CH3CH2OH* → CH3CH2O* + H* step on rhodium(111) carrying 2.5 preadsorbed N,N'-dimethylacetamidinate (Me-amd) ligands per nm², 1.57 nm² cell, Me-amd: N,N'-dimethylacetamidinate by r2SCAN+rVV10//rev-vdW-DF2 (remark: not checked against measurements; the slab's lower magnetic state isn't used) => reaction energy with each species adsorbed separately -0.30 eV